First-principles data

polar orthorhombic ZrO<sub>2</sub>, Pd replacing Zr / r2SCAN with HSE06 band edges (remark: less sure for a partly filled d or f shell; the host's gap may be too narrow) / transition level above valence band (+1/0) 0.92 eV / transition level below conduction band (+1/0) 4.58 eV / transition level above valence band (0/-1) 2.14 eV / transition level below conduction band (0/-1) 3.36 eV / transition level above valence band (-1/-2) 2.80 eV / transition level below conduction band (-1/-2) 2.70 eV
wurtzite ZnO with 25% Be on the cation sublattice, cell and ions relaxed to zero stress, single Zn<sub>36</sub>Be<sub>12</sub>O<sub>48</sub> SQS cell / r2SCAN+rVV10 (remark: not checked against measurements) / longitudinal sound speed along c at open circuit 7.01 km/s
polar orthorhombic (Pca21) Hf<sub>0.5</sub>Zr<sub>0.5</sub>O<sub>2</sub> with Be on 3.12% of the cation sites and compensating vacancies on 1.56% of the O sites, (111) film, -2% biaxial strain, one Zr<sub>16</sub>Hf<sub>15</sub>BeO<sub>63</sub> SQS / r2SCAN+rVV10 / volume per cation site 32.79 Å³ / mean polar displacement of the anions from their fluorite sites 0.262 Å / mean in-plane stress (positive if tensile) -6.6 GPa
Mo_Te point defect in suspended monolayer 2H-MoTe<sub>2</sub> / r2SCAN+rVV10 with spin–orbit coupling (remark: such values missed their lab check) / transition level above valence band (0/-1) 0.74 eV / transition level below conduction band (0/-1) 0.30 eV / transition level relative to the vacuum level (0/-1) -4.20 eV / transition level above valence band (-1/-2) 1.56 eV / transition level below conduction band (-1/-2) -0.52 eV / transition level relative to the vacuum level (-1/-2) -3.39 eV
molecular O<sub>2</sub> trapped interstitially in an amorphous In/Ga/Zn oxide, In:Ga:Zn = 3:2:1, site by a void, relaxed structure for q = 0: triplet O<sub>2</sub>, zero metal coordination on each O / HISS (remark: a learned potential made the glass; not checked against measurements, and a related check on crystals missed; one site in one model) / effective correlation energy U 0.75 eV
SiPh(OMe)3 adsorbed on W(110), with half a layer of O in threefold hollows (2×1), coverage 0.59 per nm², intact / r2SCAN+rVV10 (remark: not checked against measurements) / adsorption energy (negative if bound) -1.59 eV
MgO in No. 225, interstitial H, charge -1, atom: Mg with 6 O at 1.97 to 2.13 Å, 3.5 Å from the defect / r2SCAN ΔSCF (remark: such values missed their lab check, which had only other elements; the frozen core may make Mg's shifts 10 to 20% too large) / core-level Mg 2p binding-energy shift (relative to the perfect crystal) -0.61 eV / initial-state part of the Mg 2p shift (relative to the perfect crystal) -0.58 eV / final-state (screening) part of the Mg 2p shift (relative to the perfect crystal) -0.03 eV
AlF<sub>3</sub> adsorbed on RhAl(110) exposing both Al and Rh atoms / optB88-vdW//rev-vdW-DF2 (remark: the same calculation in rev-vdW-DF2 missed its lab check) / adsorption energy (negative if bound) -2.10 eV / formation energy (against Al(s), HF(g) and H2(g)) -6.17 eV
amorphous HfO2 with 6.7 OH per nm², reaction [I]* + HfCl4 → Cl* + [I]HfCl3* at a full inhibitor layer of iodoethane (bound by EtI → C2H5* + I*; 1.7 per nm²), less one molecule per cell,, 1.19 nm² cell, gas at 10 Pa / transition-state theory on r2SCAN+rVV10 (remark: not checked against measurements; in the adsorbed product the ligand only bridges to the surface; one patch of a glass that a learned potential made; the product can fall back, so it assumes a further step that takes 1 s; with estimated vibrations) / log10 of the net rate per site in s⁻¹, ignoring competing reactions (150 °C) -12.5 / log10 of the net rate per site in s⁻¹, ignoring competing reactions (250 °C) -7.7 / log10 of the net rate per site in s⁻¹, ignoring competing reactions (350 °C) -5.3
gas-phase reaction ZrCl3(OiPr) → ZrCl3 + OiPr / CCSD(T)//PBE0-D3(BJ) (remark: not checked against measurements) / bond dissociation enthalpy at 298 K 504.2 kJ/mol
Ti<sub>2</sub>InC MAX phase, cell and coordinates from the r²SCAN meta-GGA / r2SCAN + Boltzmann transport with a constant mean free path (remark: not checked against measurements) / transverse orbital magnetoresistance Δρ/ρ (averaged over three axes, with field times mean free path at 100 T nm) 0.90 % / transverse orbital magnetoresistance Δρ/ρ (averaged over three axes, with field times mean free path at 1000 T nm) 38 % / longitudinal orbital magnetoresistance Δρ/ρ (averaged over three axes, with field times mean free path at 100 T nm) 0.12 % / longitudinal orbital magnetoresistance Δρ/ρ (averaged over three axes, with field times mean free path at 1000 T nm) 2.2 %
rutile TiO<sub>2</sub>/ZrO<sub>2</sub> (001) superlattice, fully relaxed I-4 cell, repeat of 2 + 2 cation layers, referred to ideal rutile axes, a no longer than b / GGA-PBEsol (remark: the same calculation in r2SCAN+rVV10 missed its lab check; undoped rutile TiO2 comes out much too soft) / soft-mode frequency along a 163 cm-1 / soft-mode frequency along b 163 cm-1 / soft-mode frequency along c 170 cm-1 / soft-mode share of the ionic permittivity along a 0.84 / soft-mode share of the ionic permittivity along b 0.84 / soft-mode share of the ionic permittivity along c 0.17
adsorbed O<sub>2</sub> on Ru(0001) with preadsorbed O at 9.8 atoms/nm², slab area 1.02 × 10⁻¹⁴ cm² per cell / optB88-vdW//rev-vdW-DF2 (remark: the same calculation in rev-vdW-DF2 missed its lab check on clean surfaces) / adsorption energy (negative if bound) -1.36 eV
amorphous gallium-zinc oxide (1:2 Ga:Zn), Zn atom (neighbours O at 1.90, 1.95, 2.02 and 2.08 Å; nearest metal Zn at 2.99 Å; 4.97 Å from the defect) at an O vacancy (charge +1; the missing O was bonded to 2 Ga and 2 Zn; nearest metals Ga at 1.7 Å, Zn at 2.4 Å, Zn at 2.7 Å, Ga at 2.9 Å and Zn at 3.3 Å) / LAK on r2SCAN geometries (remark: a learned potential made the glass; it may ionize in a larger cell; this form is never the stable one in HSE06) / net s spin on the atom (in its PAW sphere) 0.001 electrons / net p spin on the atom (in its PAW sphere) 0.001 electrons / net d spin on the atom (in its PAW sphere) 0.001 electrons
Ni interstitial inside the layer of free-standing monolayer 2H-MoSe<sub>2</sub> / rev-vdW-DF2 (remark: the same atoms are lower as another defect; such values missed their lab check) / transition level above valence band (0/-1) 1.59 eV / transition level below conduction band (0/-1) -0.09 eV / transition level relative to the vacuum level (0/-1) -3.95 eV
Br<sub>2</sub> on an otherwise clean Cu(111) surface, coverage 1.14 per nm², reacted: split into 2 × Br (on Cu), 1 Br-Br bond opened / RPBE / shortest bond from adsorbate Br to surface Cu 2.54 Å